Calculated properties

Calculations on isolated Cd atom on substrate-free 1H-WS2 single layer with a same-side S vacancy pair on nearest-neighbour sites of the upper face with r2SCAN+rVV10 (remark: this method missed its lab check) yield a binding strength at the deepest site, measured from the isolated atom (positive if bound) of 0.37 eV, an energy at the top of the pass-through barrier, relative to the atom far from the sheet of 5.23 eV, a formation energy at the most stable site, referenced to bulk Cd of 0.96 eV, a formation energy of the pass-through transition state, referenced to bulk Cd of 6.56 eV, a most favorable site energy, adatom on the perfect sheet as reference of -0.15 eV and a transition-state energy for passing through the sheet, relative to an adatom on the pristine sheet of 5.44 eV.
With HSE06+rVV10 on r2SCAN+rVV10 geometries, we obtain for one zinc atom on an unsupported 1H-MoTe2 monolayer with a pair of tellurium vacancies stacked directly above one another in the two faces (remark: the same calculation in r2SCAN+rVV10 missed its lab check; at its deepest site the atom has taken the place of one Mo, which it pushed off) a binding strength at the deepest site, measured from the isolated atom (positive if bound) of 1.72 eV and a most favorable site energy, adatom on the perfect sheet as reference of -1.46 eV.
With HSE06-D3(BJ) on r2SCAN+rVV10 geometries, we obtain for the system of one C atom and a single unsupported 1H-WS2 sheet without defects (remark: barely checked against measurements; a lower state that displaces an atom of the sheet isn't counted) an energy released on binding the free atom at its most stable site of 2.79 eV.
With PBEsol on rescaled r2SCAN geometries, we obtain for the Ru_Mo + C_i defect complex in Mo (Im-3m) (108-site supercell, pair separation 2.11 Å, 4 common host neighbors, C coordinated by 5 Mo) (remark: not checked against measurements; may not be converged with the k-mesh) a pair binding energy (positive when binding is favorable) of -0.031 eV.
Calculations on a single Mn atom on unsupported pristine trigonal-prismatic (1H) monolayer WSe2 at 2% equibiaxial tensile strain with RPBE on r2SCAN+rVV10 geometries (remark: the same calculation in r2SCAN+rVV10 missed its lab check) yield a binding strength at the deepest site, measured from the isolated atom (positive if bound) of 0.26 eV and an energy at the top of the pass-through barrier, relative to the atom far from the sheet of 0.90 eV.
Calculations on the As-H pair (As on Si's site and interstitial H) in NiSi (Pnma) (MnP type structure, 96-site supercell) with RPBE on rescaled r2SCAN geometries (remark: not checked against measurements) yield a maximum binding energy among the configurations examined (attraction positive) of -0.003 eV.
With HSE06+rVV10 on r2SCAN+rVV10 geometries, we obtain for one Sb atom on free-standing pristine monolayer InSe (remark: the same calculation in r2SCAN+rVV10 missed its lab check) a binding strength at the deepest site, measured from the isolated atom (positive if bound) of 0.48 eV.
Calculations on one V atom on free-standing monolayer 1H-WSe2 with two neighbouring Se vacancies in the upper face with r2SCAN+rVV10 (remark: this method missed its lab check) yield a binding strength at the deepest site, measured from the isolated atom (positive if bound) of 4.13 eV, an energy at the top of the pass-through barrier, relative to the atom far from the sheet of -1.32 eV, a formation energy at the most stable site, referenced to bulk V of 0.78 eV, a formation energy of the pass-through transition state, referenced to bulk V of 3.59 eV, a most favorable site energy, adatom on the perfect sheet as reference of -2.58 eV and a transition-state energy for passing through the sheet, relative to an adatom on the pristine sheet of 0.22 eV.
With r2SCAN, we obtain for the Al-F pair (Al on Ru's site and F off-centre on a vacant Ru site) in Ru (P6$_{3}$/mmc) (supercell of 96 sites, pair distance 1.86 Å, ideal sites 2.65 Å apart, 2 shared host neighbours, F with 2 neighbouring Ru) (remark: this method missed its lab check on indium's pairs in Cu and Ag; may include binding to the vacancy beside F; the interaction reaches far, so further shells and periodic images may matter) a pair binding energy (positive when binding is favorable) of 0.761 eV.
With RPBE on rescaled r2SCAN geometries, we obtain for the Co_Cu + C_i defect complex in Cu (Fm-3m) (108-site supercell, pair separation 1.77 Å, 4 common host neighbors, C coordinated by 5 Cu) (remark: not checked against measurements; the functionals find different magnetic states) a pair binding energy (positive when binding is favorable) of 0.882 eV.
With RPBE on r2SCAN+rVV10 geometries, we obtain for single Cs atom on freestanding 1T-TiS2 monolayer with two S vacancies at nearest sites on opposite faces (remark: the same calculation in r2SCAN+rVV10 missed its lab check; the empty opening is metastable) a binding strength at the deepest site, measured from the isolated atom (positive if bound) of 2.69 eV, an energy at the top of the pass-through barrier, relative to the atom far from the sheet of 0.67 eV, a most favorable site energy, adatom on the perfect sheet as reference of 0.33 eV and a transition-state energy for passing through the sheet, relative to an adatom on the pristine sheet of 3.69 eV.
Calculations on the Ru_Al + N_i defect complex in Al (Fm-3m) (108-atom host supercell) with RPBE on rescaled r2SCAN geometries (remark: not checked against measurements; may not be converged with the k-mesh) yield a maximum binding energy among the configurations examined (attraction positive) of 0.022 eV.
Calculations on isolated Bi atom on a suspended pristine 1T-ZrS2 monolayer with r2SCAN+rVV10 (remark: this method missed its lab check; may not be converged) yield a binding strength at the deepest site, measured from the isolated atom (positive if bound) of 0.51 eV.
With r2SCAN+rVV10, we obtain for single Ga atom on freestanding 1H-MoTe2 monolayer with one Te vacancy in the top Te layer (remark: this method missed its lab check) a binding strength at the deepest site, measured from the isolated atom (positive if bound) of 3.56 eV, an energy at the top of the pass-through barrier, relative to the atom far from the sheet of -0.10 eV, a formation energy at the most stable site, referenced to bulk Ga of -0.53 eV, a formation energy of the pass-through transition state, referenced to bulk Ga of 2.93 eV, a most favorable site energy, adatom on the perfect sheet as reference of -2.17 eV and a transition-state energy for passing through the sheet, relative to an adatom on the pristine sheet of 1.28 eV.
Calculations on one O atom on free-standing graphene with a divacancy whose 4 rim atoms are replaced by O with RPBE-D3(0) on r2SCAN+rVV10 geometries (remark: barely checked against measurements; a lower site may be missing) yield an energy released on binding the free atom at its most stable site of 3.34 eV, an energy relative to ½ O2, at its deepest site of -0.46 eV and a lowest-energy-site energy relative to adsorption on the pristine layer of -1.52 eV.
Calculations on one Pb atom on free-standing graphene with a divacancy whose 4 rim atoms are replaced by N and O in turn with HSE06+rVV10 on r2SCAN+rVV10 geometries (remark: the same calculation in r2SCAN+rVV10 missed its lab check) yield a binding strength at the deepest site, measured from the isolated atom (positive if bound) of 2.25 eV, an energy at the top of the pass-through barrier, relative to the atom far from the sheet of 0.70 eV, a most favorable site energy, adatom on the perfect sheet as reference of -1.79 eV and a transition-state energy for passing through the sheet, relative to an adatom on the pristine sheet of 1.16 eV.